Simulation summary

HCOO on Cp-precovered Ir(211) (1.6 Cp/nm²), slab area 1.82 × 10⁻¹⁴ cm² per cell
functional: RPBE//rev-vdW-DF2
remark: the same calculation in rev-vdW-DF2 missed its lab check on clean surfaces; the clean surface's cell may differ in width
change in adsorption energy from the clean surface (positive if weaker): 0.06 eV

CH3 adsorbed on Ru(0001) precovered with 1.3 dmbd per nm², 1.59 nm² cell, dmbd: 2,3-dimethylbutadiene
functional: rev-vdW-DF2
remark: this method missed its lab check on clean surfaces; the clean surface's cell may differ in width
change in adsorption energy from the clean surface (positive if weaker): 0.14 eV

H2O adsorbed on Mo(110) precovered with 2.9 (CH3)3CN per nm², 1.75 nm² cell
functional: r2SCAN+rVV10//rev-vdW-DF2
remark: the same calculation in rev-vdW-DF2 missed its lab check on clean surfaces; the clean surface's cell may differ in width
change in adsorption energy from the clean surface (positive if weaker): 0.22 eV

SiH3Cl on Si-terminated IrSi(011) (cell axes b < a < c) pre-covered with 8.9 Cl/nm², slab area 1.57 × 10⁻¹⁴ cm² per cell
functional: RPBE//rev-vdW-DF2
remark: the same calculation in rev-vdW-DF2 missed its lab check on clean surfaces; an adsorbed state may be short-lived
change in adsorption energy from the clean surface (positive if weaker): 0.07 eV

Al(C2H5)3 adsorbed on Al/Sc-terminated Al3Sc(111) precovered with 3.4 N(CH3)2 per nm², 1.16 nm² cell
functional: RPBE//rev-vdW-DF2
remark: the same calculation in rev-vdW-DF2 missed its lab check on clean surfaces; it binds differently on the clean surface
change in adsorption energy from the clean surface (positive if weaker): 0.39 eV

MoCl4 adsorbed on the N(CH3)2-precovered Si-terminated Mo3Si(110) surface (3.7 N(CH3)2/nm²), slab area 1.35 × 10⁻¹⁴ cm² per cell
functional: optB88-vdW//rev-vdW-DF2
remark: the same calculation in rev-vdW-DF2 missed its lab check on clean surfaces; the layer rearranges into a higher form than its reference, and a lower one may exist; it may split as it lands; the search may have missed a lower arrangement of the layer
change in adsorption energy from the clean surface (positive if weaker): 0.44 eV

SiHCl2 adsorbed on Ni/Si-terminated NiSi(111) precovered with 1.3 iPr-amd per nm², 1.54 nm² cell, iPr-amd: N,N'-diisopropylacetamidinate
functional: rev-vdW-DF2
remark: this method missed its lab check on clean surfaces; the clean surface's cell may differ in width
change in adsorption energy from the clean surface (positive if weaker): 0.06 eV

CH3CHOH* on Rh(111) bearing 2.5 pre-adsorbed N,N′-dimethylacetamidinate (Me-amd) ligands per nm², 1.57 nm² cell, Me-amd: N,N'-dimethylacetamidinate
functional: r2SCAN+rVV10//rev-vdW-DF2
remark: the same calculation in rev-vdW-DF2 missed its lab check on clean surfaces; the slab's lower magnetic state isn't used; the clean surface's cell may differ in width
change in adsorption energy from the clean surface (positive if weaker): 0.03 eV